Simulation summary

the reaction CH2CH* → C2H2* + H* on W(110) / rev-vdW-DF2 / length of the breaking C-H bond in the transition state: 1.23 Å / ν‡ (magnitude of the imaginary frequency, fixed slab): 206 cm⁻¹ / net Bader charge of the adsorbate at the transition state: -1.13 e / ZPE correction to the forward barrier: -0.04 eV
the bcc Mo(110) / D022 Al3V(112) junction, listed from the bottom up, matched at 11:3 surface cells, strained by up to 0.7%, each crystal's close-packed rows turned from the last one's by 18° / r2SCAN meta-GGA (remark: an idealized interface) / interface interlayer spacing, Mo below, Al3V above: 2.32 Å / shortest Mo-Al distance between the lower Mo and the upper Al3V: 2.56 Å / shortest Mo-V distance between the lower Mo and the upper Al3V: 2.48 Å
wz-ZnO with a cation-site Mg concentration of 16.7%, (0001) epitaxial film, biaxial strain of -3%, alloy modelled by one Zn40Mg8O48 SQS, spatially uniform P reversal passing through hexagonal BN-like layers / r2SCAN+rVV10 / saddle-point volume per cation site: 23.13 Å³ / axial ratio c/a of the saddle-point configuration: 1.734 / calculated bandgap (at the transition state): 1.45 eV
hexagonal Ru (ruthenium) (P6_3/mmc, hexagonal), [0001]-oriented step edge on the (10-10) face, unreconstructed, monatomic height / DFT (PBEsol) (remark: the same calculation in r2SCAN+rVV10 missed its lab check) / step line energy normalised by that of a step running along [-12-10]: 2.62 / step formation energy β per unit length extrapolated to infinite terrace width from 4.0–14.8 Å wide terraces: 256.0 meV/Å
Mg+Nb co-substituted GaN in the zinc blende structure (cation site fractions: Mg 4.17%, Nb 2.08%), 0 GPa, Ga45Mg2NbN48 quasirandom supercell, single configuration / DFT (PBEsol) (remark: not checked against measurements) / relative energy with respect to the wurtzite phase: 22.9 meV per formula unit
6.25 cat.% Si-doped tetragonal ZrO2 (P42/nmc) with 3.12% uncompensated O vacancies per O site, 0 GPa, Zr30Si2O62 quasirandom supercell, single configuration / r2SCAN+rVV10 (remark: this method missed its lab check) / energy relative to the polar orthorhombic Pca2_1 phase: -27.0 meV per formula unit
α-AlF3(01-12) at its fivefold-coordinated site, top Al atom (originally bonded to 5 F) carrying 1 PMe3, surface unit cell of 1.92 nm² / r2SCAN+rVV10 / Bader net atomic charge (NAC) of Al: 2.61 e / total Bader charge on the ligands: 0.14 e / displacement of the Al atom away from the surface: 0.29 Å / d_min(Al–surface): 1.80 Å / no. of Al-surface bonds left: 5
pristine W(110) compared with an amorphous Si3N4 surface carrying 4.3 NH2 and 4.3 NH groups per nm², initial uptake of tricarbonyl(cycloheptatriene)molybdenum after the inhibitor aniline (100 Pa; a layer with a one-molecule gap in each cell wherever it stays), gas-phase precursor at a pressure of 10 Pa / transition-state theory on r2SCAN+rVV10 (no better than guessing on published processes) (remark: this method missed its lab check on sticking probabilities; first steps on ideal surfaces, not a film's selectivity; one patch of a glass that a learned potential made; the slab has a lower form; this approach missed its lab check on selectivity; uptake on W(110) may be too high) / log10 of the ratio of the uptake rate on W(110) to that on Si3N4 at 150 °C: 13.5 / log10 of the ratio of the uptake rate on W(110) to that on Si3N4 at 250 °C: 12.0 / log10 of the ratio of the uptake rate on W(110) to that on Si3N4 at 350 °C: 11.0
free-standing (011) slab of polar orthorhombic (Pca21) ZrO2 with 8 cation layers, polar axis c, with 1 × (O²⁻ added on the positive face and O²⁻ taken off on the negative face) per 38 Å² cell / r2SCAN+rVV10 (remark: not checked against measurements; includes the effect of the field from its faces' net charge; it may have no barrier to the lower form; only metastable) / surface excess energy per unit area relative to the parent crystal, averaged over both sides: 1.927 J m⁻² / E − E(bulk monoclinic P21/c): 603.5 meV per cation / energy relative to the most stable structure found for this film: 53 meV per cation
gas-phase dissociative electron attachment e⁻ + BuPO3H2 → CH3CH2CH2CH2PO2OH + H⁻, parent molecule: butylphosphonic acid / r2SCAN-D4//ωB97X-D3(BJ) (remark: not checked against measurements) / thermodynamic energy threshold E_thr at 0 K: 3.74 eV
AlN (aluminum nitride), Zn on the Al site, N↑ − N↓ equivalent to 1 μB at q = 0 and 0 μB at q = -1 / HISS + one-dimensional multiphonon theory with HSE06 coupling (remark: from an extrapolated curve; near or past the s-wave limit, so it only shows fast capture; such values missed their lab check badly, and real capture can be far faster) / direct multiphonon-emission cross section for valence-band hole capture at 300 K, q = -1: 2.5e-13 cm²
free-standing (0001) film of 5 cation layers cut from layered hexagonal (P63/mmc) ZnO, pristine surface, indexed using lattice parameters 3.4, 3.4 and 4.4 Å / r2SCAN+rVV10 (remark: not checked against measurements) / γ_surf (mean of both faces): 0.74 J m⁻² / ΔE vs. bulk WZ (P63mc): 293.2 meV per cation / energy of the crystal that it was cut from relative to the bulk wurtzite (P63mc) phase: 106.9 meV per cation / magnitude of the vacuum-level step across the film: 0.00 eV
H-precovered GaN(0001), reaction AlCl3(g) + H* → AlCl2* + HCl(g) (exchange with a surface group; the molecule's Cl atom bonds to the surface group's H atom, and the rest of the molecule stays on the surface) at a surface Ga atom, θ_H = 0.75 ML, cell area 1.05 nm² / r2SCAN+rVV10 (remark: not checked against measurements) / adsorption energy before reaction (negative if bound): -1.65 eV / energy change on going from the separated reactants to the separated products: 0.03 eV / reaction energy excluding product desorption (separated reactants to adsorbed products): -0.73 eV / E_des (product): 0.76 eV
Cl/Si(001)-(2×1), reaction H(g) + Cl* → HCl(g) (abstraction by a radical) at a surface Ge atom next to Ge, surface cell area 2.36 nm² / transition-state theory on HSE06-D3(BJ)//r2SCAN+rVV10 with a ωB97M-V cluster correction (remark: r2SCAN+rVV10 missed its lab check on barriers) / log10(rate/s⁻¹) per free site from the gas at 1 Torr, 400 °C: 4.0 / log10(rate/s⁻¹) per free site from the gas at 1 Torr, 600 °C: 4.5 / log10(rate/s⁻¹) per free site from the gas at 1 Torr, 800 °C: 4.9 / log10(rate/s⁻¹) per free site from the gas at 1 Torr, 1000 °C: 5.1
[CrCl4(H2O)2]⁻(aq), quartet state, octahedral geometry / B3LYP-D4/C-PCM with no outer waters / shortest chromium–chlorine bond length: 2.326 Å / maximum bond length r_max(Cr–Cl): 2.365 Å / Cr–O distance to the aqua ligand: 2.113 Å
orthorhombic Si2N2O (disilicon dinitride oxide) (Cmc2_1, orthorhombic), vacancy–H complex (v_N–H_i), most stable configuration of each charge state / DD-r2SCAN (remark: not checked against measurements) / relaxation volume ΔV_rel of the -2 charge state, Fermi energy at the valence band edge: 4.1 Å³ / V_rel (q = -2, EF = CBM): -16.1 Å³ / formation energy shift per percent of tensile biaxial (001) strain, q = -2, at EF = EV: 17 meV/% / strain coefficient of the formation energy for uniaxial stress along [100], tension positive, charge state q = -2, EF = VBM: -128 meV/%